Li₂CdZnP₂ (space group R3m) / r2SCAN meta-GGA / average Bader volume of Li 3.5 Å³ / average Bader volume of Cd 21.3 Å³ / average Bader volume of Zn 16.0 Å³ / average Bader volume of P 29.4 Å³
AgCrTiS₄ (space group Cm) / r2SCAN meta-GGA / average Bader volume of Ag 18.2 Å³ / average Bader volume of Cr 9.5 Å³ / average Bader volume of Ti 8.8 Å³ / average Bader volume of S 24.0 Å³
MnCu₈Zn₆ (space group R3̄) / r2SCAN meta-GGA / average Bader volume of Mn 11.8 Å³ / average Bader volume of Cu 12.7 Å³ / average Bader volume of Zn 13.0 Å³
Ba₃ScTa₂O₉ (space group P3̄m1) / r2SCAN meta-GGA / average Bader volume of Ba 21.5 Å³ / average Bader volume of Sc 8.5 Å³ / average Bader volume of Ta 9.4 Å³ / average Bader volume of O 13.0 Å³
InPS₄ (space group P1̄) / r2SCAN+rVV10 / average Bader volume of In 16.0 Å³ / average Bader volume of P 10.3 Å³ / average Bader volume of S 28.2 Å³
Sr₂Ta₂O₇ (space group Cmcm) / r2SCAN meta-GGA / average Bader volume of Sr 16.7 Å³ / average Bader volume of Ta 9.1 Å³ / average Bader volume of O 14.6 Å³
K₃ScIn₂O₆ (space group C2/m) / r2SCAN meta-GGA / average Bader volume of K 17.1 Å³ / average Bader volume of Sc 8.6 Å³ / average Bader volume of In 12.2 Å³ / average Bader volume of O 14.4 Å³
Hg₄Te₃S (space group R3m) / r2SCAN+rVV10 / average Bader volume of Hg 28.8 Å³ / average Bader volume of Te 38.2 Å³ / average Bader volume of S 29.0 Å³